First-principles data

Y3ZnN [Cmcm] | r²SCAN | mean Bader basin volume (Y) 18.5 Å³ | mean Bader basin volume (Zn) 34.7 Å³ | mean Bader basin volume (N) 16.9 Å³